Task: estimate the DFT-r2SCAN result for the (001) surface of ThFe2Si2 in I4/mmm (remark: on (001), with the saddle 0.17 eV below the gas).
Answer: kinetic barrier to dissociative adsorption of NH3 gas with the r2SCAN meta-GGA 0.00 eV

Task: estimate the DFT-r2SCAN result for the (121) surface of Tm3Cu4Ge4 in Immm (remark: on (121), with the saddle 0.10 eV below the gas).
Answer: kinetic barrier to dissociative adsorption of NH3 gas with the r2SCAN meta-GGA 0.00 eV